First-principles data

Na$_3$Cl$_2$Br in No. 139; DFT (PBEsol); volume 23 Å³/atom